Within PBEsol on HSE06 geometries, the F_O–Ti_Hf complex in baddeleyite-type hafnium oxide (charge 0, spin 1/2, on the O site with 3 Hf at a mean 2.08 Å, about C1 symmetry, nucleus: O with 1 Ti at 2.10 Å and 3 Hf at 2.13 to 2.23 Å, 2.1 Å from the atom with the most spin) is found to have a Fermi contact hyperfine coupling a_iso of ¹⁷O of 3.46 MHz, an A_dip(¹⁷O) (A∥ = A_iso + 2A_dip) of -2.42 MHz, an electric quadrupole interaction constant eQV_zz/h of O-17 of -1.12 MHz and a Voronoi spin population of the atom of 0.018 electrons.